DFT results

crystal & symmetry & method & result \\
\hline
SbOSe & C2 & r2SCAN+rVV10 & electron mass (along b) 0.36 m_e; electron mass (at 32° from c) 0.56 m_e; electron mass (at 24° from [101]) 0.80 m_e \\
Sn₂VCl₆ & P2₁/c & r2SCAN+U+rVV10 & electron mass (along c) 0.30 m_e; electron mass (normal to the bc plane) 2.3 m_e; electron mass (along b) 3.3 m_e \\
BaMgSnAs₂ & Cmc2₁ & r2SCAN+rVV10 & electron mass (along a) 0.15 m_e; electron mass (along b) 1.3 m_e; electron mass (along c) 2.9 m_e \\
CsDyMgTe₃ & Cmcm & r2SCAN+rVV10 & electron mass (along a) 0.23 m_e; electron mass (along c) 1.0 m_e; electron mass (along b) 1.5 m_e \\
KCrP₂O₇ & P2₁/c & r2SCAN+U & electron mass (along b) 29 m_e \\
FeTaTe₂ & Cm & r2SCAN+rVV10 & electron mass (along b) 0.66 m_e; electron mass (at 5° from c) 1.4 m_e; electron mass (at 5° from the normal to the bc plane) 2.6 m_e \\
BaAg₂GeTeS₃ & P1 & r2SCAN+rVV10 & electron mass (at 15° from [11−1]) 0.42 m_e; electron mass (at 19° from the normal to the ab plane) 0.56 m_e; electron mass (at 15° from [1−10]) 0.68 m_e \\
Zr2I5Cl & Amm2 & r2SCAN+rVV10 & electron mass (along b) 0.63 m_e; electron mass (along c) 1.4 m_e; electron mass (along a) 3.2 m_e \\